First-principles data

- In3GaP3As in Cm, +1.2% biaxial strain in the (001) plane: PET-MAD-S 1.6 (machine-learned potential) average volume per atom 25 Å3/atom
- Ti2ZrSe6 in R-3, +4.5% biaxial strain parallel to (0001), zero out-of-plane strain: optB86b-vdW DOS within ~0.2 eV of EF 0.333 states/eV per atom
- InNaH4 in Cmcm: r2SCAN+D3(BJ) mh* (harmonic average over directions) 0.969 mₑ
- Ga2Al2AsP2Sb in Cmm2: HISS compression modulus 81 GPa
- In2Al4N3As3 in P3m1: PET-MAD-S 1.6 (machine-learned potential) lowest ω_opt(Γ) (< 0 if imaginary) 37.22 cm-1
- LuCuS2 in R-3m: CAM-B3LYP calculated Eg 5.1 eV
- Lu2MgO4 in Cmce: hybrid DFT (HSE06) mass per unit volume 8.753 g/cm3, average nearest-neighbor distance 2.033 angstrom, lattice constant a 5.338 angstrom, b 11.34 angstrom, c-axis length 5.492 angstrom, ⟨dNN⟩ (Lu site, 8-fold coordination) 2.485 angstrom
- hcp manganese metal in P63/mmc: SCAN DOS within ~0.2 eV of EF 1.249 states/eV per atom, average Fermi velocity 3.273 10⁵ m/s